Crystal  Case  Theory  Remark  Quadrupole coupling C_Q of ¹⁷O [MHz]
underdense amorphous InGaZnO4 of density 4.75 g/cm³  O atom (bonded to 1 In, 2 Ga and 1 Zn; 3.84 Å from the defect) at interstitial H (charge -1; as a hydroxyl; nearest metals Ga at 2.5 Å, Zn at 2.7 Å, In at 2.8 Å, In at 3.1 Å and In at 3.1 Å)  HSE06 on r²SCAN geometries  such values missed their lab check; a learned potential made the glass; metals trap two of the electrons, and in HSE06 such forms are almost never as stable as charge +1; includes a lasting rearrangement of the glass  -3.52